DFT results

BeZn3Se4 (beryllium zinc selenide) (R3m, no. 160), (11-20) surface, t_film = 7.8 Å / HSE06 hybrid DFT / calculated band gap: 3.20 eV
TiW2CrN2 (titanium tungsten chromium nitride) (P4mm, no. 99), (1 1 0) surface, t_film = 8.4 Å / r2SCAN meta-GGA / mean distance to the nearest neighbour: 2.047 Å / distance between the film's outermost nuclei: 6.756 Å / shortest distance between two atoms: 1.959 Å
Co4Ge3La2P (P4mm, no. 99), point defect Y_La (next to 8 Co, 6 Ge, 4 La and 4 P), 1/6 substitution / PBEsol+DMFT / largest lasting moment of a d shell in the paramagnet: 0.403 μB / largest instantaneous moment of a d shell: 1.435 μB
Pt5Al (P-62m), (10-10) surface, 8.3 Å film / DFT (PBEsol) / density of states within about 0.2 eV of the Fermi level: 1.229 states/eV per atom
CaSO (Imm2) / LAK (remark: doubtful: the cell and its end members may not have kept one structure) / energy of mixing from CaO2 and CaS2 in the Immm structure: -87.89 meV/atom
Ba2TiMnSe6 (barium titanium manganese selenide) (P-3m1, no. 164), (10-10) surface, t_film = 18.0 Å / DFT-LDA (remark: not the ground state; doubtful: it includes the strain energy of another functional's geometry) / surface energy: 0.42 J/m2
As3Ga7InP5 (Pm, no. 6), point defect C_P (site 1 of 5), 1/10 substitution / HSE06 hybrid DFT / substitution energy: 3.49 eV
intermetallic MoCo2, (001) film, approximately 8 Å in thickness, {0001}-oriented in the parent hexagonal frame, ruthenium in place of the outermost cobalt / DFT (PBEsol) / calculated band gap: 0.00 eV